Crystal, Symmetry, Case, Theory, Result
(11-20)-oriented rhombohedral Ga2Al2NP3 surface, No. 160, 9.2-Å-thick slab, r²SCAN+D3(BJ), surface energy per unit area 0.70 J/m²
PtAg intermetallic, -, "(110)-oriented film, parent-cubic {100} orientation, with a thickness of about 8 Å", GGA-PBEsol, workfunction 4.99 eV
tetragonal Sr2ZnO2I2, No. 139, "2D form, N = 3 layers", HSE06+D3, E_vac − E_CBM 3.08 eV
orthorhombic Sc3FeC3 (scandium iron carbide), No. 63, -, r²SCAN, a-axis length 8.056 angstrom; cell parameter along the b axis 9.638 angstrom; unit cell dimension c 4.690 angstrom